Calculated properties

HSEsol run on MoSTe, 2D slab, bilayer, 180° twist, S above a hollow site finished: theoretical smallest direct gap = 0.839 eV
PBEsol run on trigonal LiMg (P-3m1), 2/2 SL finished: electronic DOS in a window of about ±0.4 eV centered on the Fermi energy = 0.462 states/eV per atom
PET-OMAD-S (machine-learned potential) run on SnBiSbTe4, 2D slab (remark: doubtful: it includes the strain energy of another functional's geometry) finished: E_f = -0.18 eV per atom
PBEsol run on orthorhombic GaAlAsP (Pmm2), 3/3 SL finished: mean As–neighbor distance (4 nearest neighbors) = 2.439 Å
PBE+D3(BJ) run on VS2, sheet, two layers, parallel, S over V finished: lattice parameter a = 3.137 Å, average distance from each atom to its closest neighbor = 2.343 Å, vertical distance between the top and bottom atoms = 8.774 Å, interlayer separation d (center to center) = 5.788 Å
B3LYP run on cubic SrTiO3 (Pm-3m) finished: theoretical band-gap energy = 3.59 eV; vs observed: band gap = 3.2 eV (bulk)
r²SCAN+D3(BJ) run on SnSSe, 2D slab (remark: doubtful) finished: IP = 6.59 eV
PBE run on orthorhombic ordered Al0.5Ga0.5N (Pmc21), 3/3 SL finished: ρ_calc = 4.620 g/cm^3, average distance from each atom to its closest neighbor = 1.922 Å, lattice parameter a = 9.528 Å, unit cell dimension b = 5.494 Å, c-axis length = 5.139 Å, mean Ga–neighbor distance (4 nearest neighbors) = 1.964 Å
LDA run on ordered GaTe0.5Se0.5, 2D slab, bilayer, 0° twist, Te atop Ga (remark: doubtful) finished: EA = 4.66 eV
PBEsol run on tetragonal AlInGa2As4 (P-4m2), 1/1 SL finished: ρ_calc = 5.012 g/cm^3, average distance from each atom to its closest neighbor = 2.482 Å, lattice parameter a = 4.081 Å, c-axis length = 11.56 Å, mean In–neighbor distance (4 nearest neighbors) = 2.602 Å, mean Al–neighbor distance (4 nearest neighbors) = 2.469 Å
r²SCAN+D3(BJ) run on HfZrS2SeTe (Pm), 2 + 2 superlattice finished: ρ_calc = 5.865 g/cm^3, average distance from each atom to its closest neighbor = 2.625 Å, lattice parameter a = 6.487 Å, unit cell dimension b = 3.731 Å, c-axis length = 25.29 Å, β (conventional cell) = 91.01 degrees
LDA run on MoTe2, 2D slab, double layer, interlayer rotation 180°, Te at the Mo top site finished: theoretical smallest direct gap = 1.186 eV
PBE run on tetragonal Ru4Ir2CoNi (P4/mmm), 1/1 SL finished: electronic DOS in a window of about ±0.4 eV centered on the Fermi energy = 1.339 states/eV per atom
EAM (force field) run on tetragonal CoCu (P4/mmm), 1/1 SL finished: Hill-averaged shear modulus GH = 61.83 GPa, aggregate Young's modulus Y (VRH) = 162.6 GPa, ν_VRH = 0.315, longitudinal sound speed in the polycrystalline material = 5.075 km/s, transverse elastic wave velocity in the polycrystal = 2.636 km/s, Debye temperature from elastic constants = 389.9 K
rev-vdW-DF2 run on GeSb2Se4, sheet, two layers, turned 180°, Se over a deeper Se finished: lattice parameter a = 3.997 Å, average distance from each atom to its closest neighbor = 2.787 Å, vertical distance between the top and bottom atoms = 23.76 Å, interlayer separation d (center to center) = 13.27 Å
PET-MAD-S 1.6 (machine-learned potential) run on orthorhombic ordered Zr0.5Ti0.5Si (Pmn21) finished: V/N = 16.3 Å^3/atom